At the DFT-HSE06 level, Cs2AlH5 (space group #123) (remark: without LO-TO splitting) shows a highest zone-center phonon of 1511 cm-1.